Calculated properties

- hexagonal Co₆ScGe₄Si₂ (101̄1) surface in P6/mmm, No. 191, thickness t = 11.2 Å: DFT-HSE06 (remark: doubtful: it includes the strain energy of another functional's geometry) surface energy σ 2.1 J/m²
- BeTl2GeTe4 in I-42m, (001) surface, 16.4 Å film: r2SCAN+SOC (remark: doubtful: it includes the strain energy of another functional's geometry) surface energy σ 0.5 J/m²
- Pd2AuGa2 in P4/mbm, (100) surface, 3.6 Å film: DFT-HSE06 (remark: doubtful: it includes the strain energy of another functional's geometry) surface energy σ 1.2 J/m²
- tetragonal Mo₅Ta₂ (001) surface in I4/mmm, No. 139, thickness t = 11.1 Å: DFT-PBEsol surface energy σ 4.1 J/m²
- rhombohedral AlIn₄N₂As₃ (112̄0) surface in R3m, No. 160, thickness t = 7.8 Å: BEEF-vdW (remark: doubtful: it includes the strain energy of another functional's geometry) surface energy σ 0.4 J/m²
- orthorhombic Pt₃Si (001) surface, thickness t = 8.3 Å: DFT-r2SCAN surface energy σ 1.7 J/m²
- trigonal Sn₂CaTe₃ (112̄0) surface in P3̄m1, No. 164, thickness t = 6.7 Å: MACE-MPA-0 (machine-learned potential) surface energy σ 0.4 J/m²
- tetragonal SnGaIr₂Ba (100) surface in P4/nmm, No. 129, thickness t = 8.9 Å: WC (remark: doubtful: it includes the strain energy of another functional's geometry) surface energy σ 1.1 J/m²
- Cs2GeBr6 in Fm-3m, (110) surface, 11.3 Å film: HSE03 (remark: doubtful: it includes the strain energy of another functional's geometry) surface energy σ 0.1 J/m²
- tetragonal NiPt₂CoFe₄ (110) surface in P4mm, No. 99, thickness t = 5.7 Å: DFT-PBEsol surface energy σ 2.6 J/m²
- orthorhombic GaPdMg (100) surface in Pnma, No. 62, thickness t = 5.8 Å: HSEsol (remark: doubtful: it includes the strain energy of another functional's geometry) surface energy σ 1.2 J/m²
- orthorhombic ordered W₀.₇₅Mo₀.₂₅C (100) surface in Imm2, No. 44, thickness t = 7.2 Å: PET-OMat-S (machine-learned potential) surface energy σ 3.6 J/m²